{"compound": "Si-Cl bond scission by HF in the halogen-etched Si model cluster Si(SiH3)3-Cl in water", "system": "associative pathway, 3 additional explicit waters, etchant concentration 1 mol/L", "method": "B3LYP-D4/C-PCM", "remark": "this method missed its lab check; a lower path may exist", "Gibbs energy rise at 25 °C (between the two points that set ωB97M-V's barrier) [kJ/mol]": 36.8}
{"compound": "amorphous 1:4:1 indium-gallium-zinc oxide", "system": "O atom (bonded to 1 In and 2 Ga; 2.73 Å from the defect) at an O vacancy holding one H (charge +1; as H on metal; the missing O was bonded to 3 Ga; nearest metals Ga at 1.8 Å, Ga at 2.0 Å, Ga at 2.5 Å, Ga at 3.4 Å and In at 3.6 Å)", "method": "HSE06 on r2SCAN geometries", "remark": "such values missed their lab check; a learned potential made the glass", "quadrupole coupling C_Q of ¹⁷O [MHz]": 4.56}
{"compound": "reaction ZrCpCl3* → ZrCpCl2* + Cl* on Si-terminated ZrSi2(021) (axes c < a < b)", "method": "RPBE//rev-vdW-DF2", "remark": "this method puts whole depositions too far uphill", "reaction energy (each species adsorbed separately) [eV]": -0.81}
{"compound": "single Co adatom at a square-microfacet (A-type) step on the Rh(111) surface", "method": "r2SCAN+rVV10", "remark": "the slab's magnetism may be an artefact", "energy at the step's foot relative to the terrace [eV]": -1.013}
{"compound": "InGaZnO4 in a low-density amorphous state at 5.53 g/cm³", "system": "Zn atom (neighbours O at 1.91, 1.99 and 2.06 Å; H at 1.63 Å; nearest metal Zn at 2.71 Å; 1.63 Å from the defect) at an O vacancy holding one H (charge -1; as H on metal; the missing O was bonded to 3 In and 1 Zn; nearest metals Zn at 2.1 Å, In at 2.3 Å, In at 2.5 Å, In at 2.5 Å and In at 2.8 Å)", "method": "HSE06 on r2SCAN geometries", "remark": "such values missed their lab check; a learned potential made the glass; it may ionize in a larger cell; metals trap two of the electrons, and in HSE06 such forms are almost never as stable as charge +1", "quadrupole coupling C_Q of ⁶⁷Zn [MHz]": -22.7, "field-gradient asymmetry η": 0.78}
{"compound": "reactant complex of the gas-phase reaction Ru(C2H5)Cp(CO)2 + Si(OH)(OSiH3)3 → Ru(OSi(OSiH3)3)Cp(CO)2 + C2H6", "system": "singlet; second reactant: a molecular model of a lone silanol; surface modeled: silica", "method": "r2SCAN-D4//ωB97X-D3(BJ)", "remark": "not checked against measurements", "enthalpy at 298 K relative to the separated reactants [kJ/mol]": -27.3}
{"compound": "Al+P co-substituted Hf0.5Zr0.5O2 with the tetragonal P42/nmc structure (cation-site fractions: 3.12% Al, 3.12% P)", "system": "σ = 0, single SQS configuration, Hf15Zr15AlPO64", "method": "hybrid DFT (HSE06)", "remark": "not checked against measurements; the tetragonal cell is distorted, and is tetragonal only on average; the cell is held, and may deform if free", "mean optical permittivity": 4.49}
{"compound": "CF2 on a 2×2 InP(100) surface terminated in P dimers, one H per dimer", "system": "non-dissociative adsorption, θ = 0.72 nm⁻²", "method": "r2SCAN+rVV10", "remark": "not checked against measurements; at best metastable, as a reacted form is lower in r2SCAN+rVV10; a bond of the surface opens", "adsorption energy (negative if bound) [eV]": -1.58}
{"compound": "(2×2) fcc-hollow O adlayer (0.25 ML) on Ir(111) with a further 15.7 F per nm² adsorbed", "system": "surface unit cell of 1.02 nm²", "method": "r2SCAN+rVV10", "remark": "a rebuilt layer, which a real surface needn't reach; from a provisional projection", "mean F-Ir ICOHP (added F bonded to 1 Ir) [eV]": -4.62, "mean F-Ir bond order ICOBI (added F bonded to 1 Ir)": 0.57}
{"compound": "Mo3Al", "space_group": "Pm-3n", "system": "Au migration by the vacancy mechanism, on Mo's site, paired with a vacancy of Mo", "method": "PBEsol on r2SCAN geometries", "remark": "not checked against measurements; an upper bound; activation energies built on it missed their lab check", "migration barrier (along [010]) [eV]": 3.65, "upper bound on the migration barrier (in all three dimensions) [eV]": 4.13, "top of the highest hop in which the guest moves (above the lowest guest-vacancy pair) [eV]": 2.55}
{"compound": "near-interface Si vacancy in SiO2/Si(111)", "system": "site with 4 bonded Si neighbours, 7.8 Å into Si from interface 2", "method": "hybrid DFT (HSE06)", "remark": "one site in one model", "net spin moment (charge state +2) [μB]": 0.00, "shortest distance across the vacancy, Si-Si (charge state +2) [Å]": 3.95}
{"compound": "HfSiO4 (hafnium silicate)", "space_group": "I41/amd", "system": "P–Y defect pair (P_Si–Y_Hf), charge +1, spin 1/2, about Cs symmetry, nucleus: O with 1 Si at 1.69 Å, 1 Hf at 2.25 Å and 1 Y at 2.48 Å, with the most spin", "method": "r2SCAN on HSE06 geometries", "quadrupole coupling eQVzz/h of ¹⁷O [MHz]": -6.17, "net spin on the atom (in its Voronoi cell) [electrons]": 0.437}